Calculated properties

r2SCAN+rVV10 on rescaled r2SCAN geometries predicts that one O atom captured by the Si monovacancy in MoSi₂ in I4/mmm (O adjacent to 2 Si and 1 Mo) (remark: not checked against measurements) has a binding energy E_b between the vacancy and the O interstitial (zero-point vibrations omitted, positive if binding is favourable) of 2.12 eV and a vacancy trap binding energy for the oxygen interstitial (attraction positive, r2SCAN ZPVE included) of 2.15 eV.
r2SCAN+rVV10 on rescaled r2SCAN geometries predicts that O trapped at a vacancy of N in Nb4N3 in I4/mmm (the lowest of the inequivalent N sites, O next to 6 Nb) (remark: not checked against measurements; the lowest interstitial has a host atom off its site, which may take a high barrier to reach; in the undisturbed crystal it would dissolve less, bind to vacancies more strongly and perhaps move faster) has a binding energy E_b between the vacancy and the O interstitial (zero-point vibrations omitted, positive if binding is favourable) of 1.15 eV and a vacancy trap binding energy for the oxygen interstitial (attraction positive, r2SCAN ZPVE included) of 1.15 eV.